Simulation summary

Calculations on Mg2Pt (Fm-3m) with r2SCAN+rVV10 yield a magnetic moment per atom of 0.0 Bohr magnetons per atom.